First-principles data

Formula, System, Functional, Remark, Result
Cu_i in amorphous ZrB2, "relaxed from the largest voids, mean over sites", RPBE on r2SCAN geometries, the same calculation in r2SCAN missed its lab check; a learned potential made the glass; single hops understate the barrier to diffusion, "single-hop diffusion barrier, easiest hop 1.79 eV; formation energy of the saddle-point configuration of the lowest-barrier hop, with μ_Cu = E(bulk Cu) 1.96 eV"
amorphous InGaZnO4 quenched at 270 K/ps, "O atom (bonded to 1 In, 1 Ga and 2 Zn at 1.87 to 2.39 Å), defect-free, quenched sample 2", DFT-r2SCAN, such values missed their lab check; a learned potential made the glass, ¹⁷O quadrupole coupling constant (C_Q) 1.75 MHz; η (EFG) 0.59
"SiO2 on InGaZnO4 (both amorphous, model 2)", Ga atom (bonded to 4 O at 1.82 to 1.87 Å; 2.3 Å from the defect's centre; 3.5 Å into the amorphous InGaZnO4 from the interface) at interstitial H (charge +1; 5.0 Å into the amorphous InGaZnO4 from the interface) in a stack, r2SCAN ΔSCF on HSE06 geometries, atoms' shifts narrowly missed their lab check; one small model of the interface; includes a wider rearrangement of the stack, XPS binding-energy shift of Ga 2p from the same atom's defect-free value 0.47 eV
monoclinic hafnium oxide, "interstitial cobalt, net spin 2 μB at charge +1 and 1 μB at charge 0, in a metastable form at charge 0", DD-r2SCAN, -, ΔQ in the one-dimensional configuration coordinate diagram (+1/0) 4.26 amu^½ Å; maximum atomic displacement between charge states +1 and 0 0.39 angstrom